Simulation summary

monoclinic V₂W₅ (C2/m, no. 12), (001) facet, 20.6 Å film; HSE; work function: 3.87 eV
Cr₂ZrS₄, (001)-oriented film, about 11 Å thick (on the ordered crystal's own axes); PBEsol+SOC; work function: 4.49 eV
CsPtF₆, (112̄0)-oriented film, about 8 Å thick (on the ordered crystal's own axes); r²SCAN; work function: 8.22 eV
monoclinic ZrTiTe₃ (P2₁/m, no. 11), (010) facet, 9.5 Å film; r2SCAN+D3(BJ)-ATM; work function: 4.55 eV
TaSn (P213), (001) surface, 13.5 Å film; optB88-vdW; work function: 4.40 eV
V3B2 (P4/mbm), (100) surface, 8.5 Å film; LDA; work function: 4.48 eV
orthorhombic Hf₂ZrCoCu₂Al₃ (Amm2, no. 38), (010) facet, 16.7 Å film; GGA-PBEsol; work function: 3.62 eV
monoclinic YbFeGe (C2/m, no. 12), (010) facet, 6.1 Å film; GGA-PBEsol; work function: 3.78 eV
orthorhombic PtAu₅Cu₆ (Immm, no. 71), (001) facet, 11.8 Å film; r²SCAN; work function: 4.78 eV
tetragonal Ta₃VW₄ (P4/mmm, no. 123), (110) facet, 6.7 Å film; GGA-PBEsol; work function: 4.83 eV
Ta3C2 (R-3c), (10-11) surface, 9.0 Å film; TM; work function: 3.73 eV
tetragonal Li₂CuSn₂ (I4₁/amd, no. 141), (101) facet, 8.6 Å film; r²SCAN; work function: 3.70 eV